SrMg2P2 [P-3m1, No. 164] by DFT (PBE) -> calculated smallest direct gap 2.171 eV
HfGeN2 [P4/mmm, No. 123] by DFT (r2SCAN) -> density of states within about 0.2 eV of the Fermi level 0.324 states/eV per atom, mean Fermi velocity 7.302 10⁵ m/s